We ran WC on CdSe [Fm-3m] (+2% biaxial strain in the (001) plane) and found that its electronic density of states near the Fermi level (within about 0.2 eV) is 0.314 states/eV per atom and its Fermi velocity averaged over the Fermi surface is 3.999 10⁵ m/s.
We ran DFT (PBEsol) on CaAg2GaGe [I4mm] (on the lattice of SrAg2GaGe) and found that its electronic density of states near the Fermi level (within about 0.2 eV) is 0.416 states/eV per atom.